First-principles data

With r2SCAN+D3(BJ)-ATM, we obtain for NaPtPS2O2 in Ima2 (remark: doubtful: the cell and its end members may not have kept one structure) an alloy formation enthalpy from the I4/mcm parent compounds NaPtPS4 and NaPtPO4 of 40.10 meV atom⁻¹.